DFT-LDA run on Ir2TaScCa, (100)-oriented film, about 9 Å thick, with Cu for the outermost Ir (remark: doubtful) finished: electron work function = 2.80 eV
r2SCAN meta-GGA run on FeCoNi3 (I4mm), (100) surface, 3.7 Å film finished: electron work function = 4.14 eV
r²SCAN+D3(BJ) run on Mg5Y (P4/mmm), (101) surface, 13.3 Å film finished: electron work function = 3.62 eV
HSE06 hybrid DFT run on W3NbTa2 (Cmmm), (010) face, 13.6 Å film finished: electron work function = 4.84 eV
DFT (PBEsol) run on NiSrGeN (P4/nmm), (100) face, 7.5 Å film finished: electron work function = 3.07 eV
r2SCAN meta-GGA run on RhGdSi (Pnma), (110) face, 7.3 Å film finished: electron work function = 3.57 eV
DFT (PBEsol) run on Mo4Ta5 (I4/mmm), (100) face, 4.8 Å film finished: electron work function = 3.76 eV
DFT-LDA run on Ni7HfAs2 (I4/mmm), (100) face, 5.6 Å film finished: electron work function = 4.33 eV
r2SCAN meta-GGA run on Au2Ca3Sr4 (C2/m), (010) face, 8.3 Å film finished: electron work function = 2.59 eV
r²SCAN+D3(BJ) run on Mo3VSe7Te (Cm), sheet, 2 layers (remark: doubtful) finished: electron work function = 5.63 eV
rev-vdW-DF2 run on SbSe2 (P-3m1), sheet, 5 layers finished: electron work function = 5.57 eV
DFT (PBEsol) run on B19 PtMo, (110) face, 5.8 Å film finished: electron work function = 4.69 eV
DFT (PBEsol) run on Rh6Hf2C (Fm-3m), (111) face, 4.6 Å film finished: electron work function = 4.97 eV
vdW-DF run on La2ZnPtO6 (P21/c), (010) surface, 5.7 Å film finished: electron work function = 4.99 eV
r²SCAN+SOC run on Al2PdPt2Zr3Mg (Amm2), (010) face, 12.4 Å film finished: electron work function = 3.89 eV
HSE06 hybrid DFT run on LaSc2Rh9 (C2/m), (100) surface, 12.6 Å film finished: electron work function = 4.19 eV
DFT (PBEsol) run on RhIrLaSb2 (P4/nmm), (100) face, 6.8 Å film finished: electron work function = 4.10 eV
HSE12s run on Ga6YCa2 (P6/mmm), (10-10) face, 12.7 Å film finished: electron work function = 4.16 eV
r²SCAN+D3(BJ) run on VTi3CN3 (R3m), (11-20) face, 4.4 Å film finished: electron work function = 3.48 eV
HSE06 hybrid DFT run on SrRhZn, (100) film, about 9 Å thick (on the ordered crystal's own axes), with Co for the outermost Rh finished: electron work function = 2.94 eV
r2SCAN meta-GGA run on CoTi6Se2 (P-62m), (10-10) face, 11.9 Å film finished: electron work function = 3.39 eV
WC run on Sn3Pd2 (P6_3/mmc), (0001) face, 19.5 Å film finished: electron work function = 4.08 eV
r²SCAN+SOC run on Au6RuHf2 (C2/m), (001) face, 18.5 Å film finished: electron work function = 4.64 eV
vdW-DF run on WPtCu (P4/nmm), (100) surface, 5.5 Å film finished: electron work function = 4.41 eV
BEEF-vdW run on MnFe2PdNi2 (P4/mmm), (110) surface, 7.4 Å film finished: electron work function = 4.64 eV
r2SCAN meta-GGA run on Mg3Au2In (P4/mmm), (101) surface, 12.5 Å film finished: electron work function = 3.94 eV
MGGAC run on TiTaNb (I4mm), (100) surface, 6.5 Å film (remark: doubtful: the cells may differ in a second way, such as a distortion that only some of them made, so their differences needn't come from the stated change) finished: electron work function = 3.77 eV
DFT (PBEsol) run on YScPd (Pnma), (001) surface, 12.5 Å film finished: electron work function = 2.88 eV
DFT (PBEsol) run on Al2Au2Sr (P4/nmm), (100) face, 8.9 Å film finished: electron work function = 3.76 eV
mBEEF run on InIr2Ti (P4/mmm), (110) face, 4.2 Å film finished: electron work function = 4.73 eV
r2SCAN meta-GGA run on Mo3W2Nb (Cmmm), (010) face, 19.0 Å film finished: electron work function = 3.83 eV
DFT (PBEsol) run on Ti6CSb2 (Fm-3m), (111) face, 9.6 Å film finished: electron work function = 4.05 eV